scalar-relativistic r²SCAN predicts that an isolated pair of neutral Si and Ni atoms (lowest electronic state found, relative to the separate atoms) (remark: not checked against measurements) has an interaction energy (0.5 Å apart) of 767.4 eV, an interaction energy (0.6 Å apart) of 442.4 eV, an interaction energy (0.7 Å apart) of 261.5 eV, an interaction energy (0.8 Å apart) of 150.0 eV, an interaction energy (0.9 Å apart) of 86.31 eV and an interaction energy (1 Å apart) of 50.84 eV.
scalar-relativistic r²SCAN gives a single gas-phase pair of neutral Se and Cd atoms (lowest electronic state found, relative to the separated-atom limit) (remark: not checked against measurements) an interaction energy (2.2 Å apart) of -0.874 eV and an interaction energy (2.4 Å apart) of -1.011 eV.
scalar-relativistic ωB97M-V predicts that a single gas-phase pair of neutral N and Fe atoms (lowest electronic state found, relative to the separated-atom limit) (remark: not checked against measurements) has an interaction energy (0.9 Å apart) of 28.56 eV, an interaction energy (1 Å apart) of 14.69 eV, an interaction energy (1.1 Å apart) of 6.732 eV, an interaction energy (1.2 Å apart) of 2.271 eV, an interaction energy (1.3 Å apart) of 0.073 eV and an interaction energy (1.4 Å apart) of -1.245 eV.
scalar-relativistic PBE0 gives a single gas-phase pair of neutral Mn and Tc atoms (lowest electronic state found, relative to the separated-atom limit) (remark: not checked against measurements) an interaction energy (0.6 Å apart) of 974.0 eV, an interaction energy (0.7 Å apart) of 527.5 eV, an interaction energy (0.8 Å apart) of 291.6 eV, an interaction energy (0.9 Å apart) of 166.9 eV, an interaction energy (1 Å apart) of 97.36 eV and an interaction energy (1.1 Å apart) of 56.81 eV.
scalar-relativistic ωB97M-V predicts that a single gas-phase pair of neutral He and Mg atoms (lowest electronic state found, relative to the separated-atom limit) (remark: not checked against measurements) has an interaction energy (2 Å apart) of 0.705 eV, an interaction energy (2.2 Å apart) of 0.461 eV, an interaction energy (2.4 Å apart) of 0.296 eV, an interaction energy (2.6 Å apart) of 0.185 eV, an interaction energy (2.8 Å apart) of 0.113 eV and an interaction energy (3 Å apart) of 0.067 eV.
scalar-relativistic r²SCAN gives a single gas-phase pair of neutral Cs and Hg atoms (lowest electronic state found, relative to the separated-atom limit) (remark: not checked against measurements) an interaction energy (0.4 Å apart) of 9220.4 eV, an interaction energy (0.45 Å apart) of 6468.6 eV, an interaction energy (0.5 Å apart) of 4696.3 eV, an interaction energy (0.6 Å apart) of 2630.0 eV, an interaction energy (0.7 Å apart) of 1528.0 eV and an interaction energy (0.8 Å apart) of 932.9 eV.
scalar-relativistic LDA gives a single gas-phase pair of neutral F and Hg atoms (lowest electronic state found, relative to the separated-atom limit) (remark: not checked against measurements) an interaction energy (2 Å apart) of -2.409 eV.
scalar-relativistic r²SCAN predicts that an isolated pair of neutral He and S atoms (lowest electronic state found, relative to the separate atoms) (remark: not checked against measurements) has an interaction energy (0.25 Å apart) of 536.7 eV, an interaction energy (0.3 Å apart) of 383.1 eV, an interaction energy (0.35 Å apart) of 281.3 eV, an interaction energy (0.4 Å apart) of 208.3 eV, an interaction energy (0.45 Å apart) of 154.6 eV and an interaction energy (0.5 Å apart) of 114.9 eV.
scalar-relativistic ωB97M-V gives a single gas-phase pair of neutral Cl and Re atoms (lowest electronic state found, relative to the separated-atom limit) (remark: not checked against measurements; lacks spin-orbit coupling, which matters here) an interaction energy (1.6 Å apart) of 6.012 eV, an interaction energy (1.8 Å apart) of -0.275 eV and an interaction energy (2 Å apart) of -2.593 eV.
scalar-relativistic LDA predicts that the isolated neutral Tc–Tc diatomic system (lowest electronic state found, relative to the separated-atom limit) (remark: not checked against measurements) has an interaction energy (0.7 Å apart) of 887.9 eV, an interaction energy (0.8 Å apart) of 518.3 eV, an interaction energy (0.9 Å apart) of 299.4 eV, an interaction energy (1 Å apart) of 174.0 eV, an interaction energy (1.1 Å apart) of 101.0 eV and an interaction energy (1.2 Å apart) of 57.04 eV.
scalar-relativistic ωB97M-V predicts that a single gas-phase pair of neutral Sr and In atoms (lowest electronic state found, relative to the separated-atom limit) (remark: not checked against measurements) has an interaction energy (0.3 Å apart) of 10982.3 eV, an interaction energy (0.35 Å apart) of 7519.8 eV, an interaction energy (0.4 Å apart) of 5259.1 eV, an interaction energy (0.45 Å apart) of 3715.5 eV, an interaction energy (0.5 Å apart) of 2712.4 eV and an interaction energy (0.6 Å apart) of 1560.8 eV.
scalar-relativistic PBE0 predicts that a single gas-phase pair of neutral Al and Ru atoms (lowest electronic state found, relative to the separated-atom limit) (remark: not checked against measurements) has an interaction energy (1.8 Å apart) of -0.280 eV and an interaction energy (2 Å apart) of -1.845 eV.
scalar-relativistic MP2 gives a single gas-phase pair of neutral B and Ar atoms (lowest electronic state found, relative to the separated-atom limit) (remark: not checked against measurements) an interaction energy (0.07 Å apart) of 11574.2 eV, an interaction energy (0.1 Å apart) of 6864.0 eV, an interaction energy (0.125 Å apart) of 4838.1 eV, an interaction energy (0.15 Å apart) of 3594.1 eV, an interaction energy (0.2 Å apart) of 2191.3 eV and an interaction energy (0.25 Å apart) of 1429.8 eV.
scalar-relativistic LDA predicts that an isolated pair of neutral Si and Zn atoms (lowest electronic state found, relative to the separate atoms) (remark: not checked against measurements) has an interaction energy (0.5 Å apart) of 813.9 eV, an interaction energy (0.6 Å apart) of 475.3 eV, an interaction energy (0.7 Å apart) of 274.7 eV, an interaction energy (0.8 Å apart) of 159.1 eV, an interaction energy (0.9 Å apart) of 95.54 eV and an interaction energy (1 Å apart) of 59.80 eV.
scalar-relativistic r²SCAN gives an isolated pair of neutral O and Tl atoms (lowest electronic state found, relative to the separate atoms) (remark: not checked against measurements; lacks spin-orbit coupling, which matters here) an interaction energy (1.4 Å apart) of 6.626 eV, an interaction energy (1.5 Å apart) of 2.102 eV, an interaction energy (1.6 Å apart) of -0.573 eV and an interaction energy (1.8 Å apart) of -2.876 eV.
scalar-relativistic ωB97M-V predicts that a single gas-phase pair of neutral Li and Mg atoms (lowest electronic state found, relative to the separated-atom limit) (remark: not checked against measurements) has an interaction energy (2 Å apart) of 1.358 eV, an interaction energy (2.2 Å apart) of 0.678 eV, an interaction energy (2.4 Å apart) of 0.277 eV and an interaction energy (2.6 Å apart) of 0.057 eV.
scalar-relativistic PBE0 gives an isolated pair of neutral Ni and Se atoms (lowest electronic state found, relative to the separate atoms) (remark: not checked against measurements) an interaction energy (2 Å apart) of -2.951 eV.
scalar-relativistic CCSD(T) predicts that a single gas-phase pair of neutral Ti and Xe atoms (lowest electronic state found, relative to the separated-atom limit) (remark: not checked against measurements) has an interaction energy (2.8 Å apart) of 0.577 eV and an interaction energy (3 Å apart) of 0.376 eV.
scalar-relativistic CCSD(T) predicts that an isolated pair of neutral Zn and As atoms (lowest electronic state found, relative to the separate atoms) (remark: not checked against measurements) has an interaction energy (0.25 Å apart) of 10100.9 eV, an interaction energy (0.6 Å apart) of 869.1 eV, an interaction energy (0.7 Å apart) of 508.1 eV, an interaction energy (0.8 Å apart) of 297.0 eV, an interaction energy (0.9 Å apart) of 170.9 eV and an interaction energy (1 Å apart) of 102.2 eV.
scalar-relativistic MP2 predicts that a single gas-phase pair of neutral Ni and Cs atoms (lowest electronic state found, relative to the separated-atom limit) (remark: not checked against measurements; less sure, as one determinant describes the pair poorly) has an interaction energy (0.5 Å apart) of 2221.2 eV, an interaction energy (2 Å apart) of 1.422 eV and an interaction energy (2.2 Å apart) of -0.023 eV.
scalar-relativistic Hartree-Fock predicts that a single gas-phase pair of neutral Na and Pb atoms (lowest electronic state found, relative to the separated-atom limit) (remark: not checked against measurements) has an interaction energy (0.25 Å apart) of 8617.8 eV, an interaction energy (0.3 Å apart) of 5546.8 eV, an interaction energy (0.35 Å apart) of 3753.1 eV, an interaction energy (0.4 Å apart) of 2635.7 eV, an interaction energy (0.45 Å apart) of 1894.3 eV and an interaction energy (0.5 Å apart) of 1382.9 eV.
scalar-relativistic ωB97M-V gives an isolated pair of neutral Xe and Hf atoms (lowest electronic state found, relative to the separate atoms) (remark: not checked against measurements; lacks spin-orbit coupling, which matters here) an interaction energy (2 Å apart) of 8.309 eV, an interaction energy (2.2 Å apart) of 4.131 eV, an interaction energy (2.4 Å apart) of 2.035 eV, an interaction energy (2.6 Å apart) of 1.017 eV, an interaction energy (2.8 Å apart) of 0.527 eV and an interaction energy (3 Å apart) of 0.287 eV.
scalar-relativistic ωB97M-V gives a single gas-phase pair of neutral Na and I atoms (lowest electronic state found, relative to the separated-atom limit) (remark: not checked against measurements) an interaction energy (1.1 Å apart) of 65.32 eV, an interaction energy (1.2 Å apart) of 43.70 eV, an interaction energy (1.3 Å apart) of 29.93 eV, an interaction energy (1.4 Å apart) of 20.71 eV, an interaction energy (1.5 Å apart) of 14.22 eV and an interaction energy (1.6 Å apart) of 9.446 eV.
scalar-relativistic MP2 predicts that a single gas-phase pair of neutral Mn and Nb atoms (lowest electronic state found, relative to the separated-atom limit) (remark: not checked against measurements) has an interaction energy (0.8 Å apart) of 286.9 eV, an interaction energy (0.9 Å apart) of 160.1 eV and an interaction energy (1 Å apart) of 89.70 eV.
scalar-relativistic LDA gives a single gas-phase pair of neutral Na and Ba atoms (lowest electronic state found, relative to the separated-atom limit) (remark: not checked against measurements) an interaction energy (1.8 Å apart) of 7.664 eV, an interaction energy (2 Å apart) of 4.172 eV, an interaction energy (2.2 Å apart) of 2.372 eV, an interaction energy (2.4 Å apart) of 1.373 eV, an interaction energy (2.6 Å apart) of 0.771 eV and an interaction energy (2.8 Å apart) of 0.315 eV.
scalar-relativistic Hartree-Fock predicts that a single gas-phase pair of neutral Li and Ba atoms (lowest electronic state found, relative to the separated-atom limit) (remark: not checked against measurements) has an interaction energy (0.1 Å apart) of 11105.5 eV, an interaction energy (0.125 Å apart) of 7691.6 eV, an interaction energy (0.15 Å apart) of 5633.1 eV, an interaction energy (0.2 Å apart) of 3329.1 eV, an interaction energy (0.25 Å apart) of 2102.0 eV and an interaction energy (0.3 Å apart) of 1396.9 eV.
scalar-relativistic ωB97M-V gives a single gas-phase pair of neutral Ti and Ge atoms (lowest electronic state found, relative to the separated-atom limit) (remark: not checked against measurements) an interaction energy (2 Å apart) of -0.079 eV and an interaction energy (2.2 Å apart) of -1.162 eV.
scalar-relativistic r²SCAN gives a single gas-phase pair of neutral N and Ru atoms (lowest electronic state found, relative to the separated-atom limit) (remark: not checked against measurements) an interaction energy (0.15 Å apart) of 10108.3 eV, an interaction energy (0.2 Å apart) of 5947.6 eV, an interaction energy (0.25 Å apart) of 3741.3 eV, an interaction energy (0.3 Å apart) of 2444.6 eV, an interaction energy (0.35 Å apart) of 1658.2 eV and an interaction energy (0.4 Å apart) of 1166.3 eV.
scalar-relativistic MP2 gives a single gas-phase pair of neutral Al and Cr atoms (lowest electronic state found, relative to the separated-atom limit) (remark: not checked against measurements) an interaction energy (1.1 Å apart) of 40.58 eV, an interaction energy (1.5 Å apart) of 8.301 eV, an interaction energy (1.6 Å apart) of 6.095 eV, an interaction energy (1.8 Å apart) of 2.620 eV, an interaction energy (2 Å apart) of 0.643 eV and an interaction energy (2.2 Å apart) of -0.224 eV.
scalar-relativistic ωB97M-V gives a single gas-phase pair of neutral Ar and Cs atoms (lowest electronic state found, relative to the separated-atom limit) (remark: not checked against measurements) an interaction energy (2 Å apart) of 8.162 eV, an interaction energy (2.2 Å apart) of 4.366 eV, an interaction energy (2.4 Å apart) of 2.283 eV, an interaction energy (2.6 Å apart) of 1.166 eV, an interaction energy (2.8 Å apart) of 0.583 eV and an interaction energy (3 Å apart) of 0.288 eV.
scalar-relativistic LDA predicts that a single gas-phase pair of neutral Zr and Nb atoms (lowest electronic state found, relative to the separated-atom limit) (remark: not checked against measurements) has an interaction energy (0.3 Å apart) of 9968.7 eV, an interaction energy (0.35 Å apart) of 6707.0 eV, an interaction energy (0.4 Å apart) of 4764.1 eV, an interaction energy (0.45 Å apart) of 3380.6 eV, an interaction energy (0.5 Å apart) of 2413.3 eV and an interaction energy (0.6 Å apart) of 1333.0 eV.
scalar-relativistic CCSD(T) predicts that an isolated pair of neutral Mn and Cs atoms (lowest electronic state found, relative to the separate atoms) (remark: not checked against measurements) has an interaction energy (1.5 Å apart) of 22.99 eV, an interaction energy (2.8 Å apart) of 1.103 eV, an interaction energy (3 Å apart) of 0.711 eV and an interaction energy (3.25 Å apart) of 0.307 eV.